Simulation summary

Po2S3O [Pn-3m] / DFT (LDA) (remark: doubtful: it includes the strain energy of another functional's geometry) / excess enthalpy over a mechanical mixture of Fm$\bar{3}$m PoO$_{2}$ and Fm$\bar{3}$m PoS$_{2}$: 253.5 meV atom⁻¹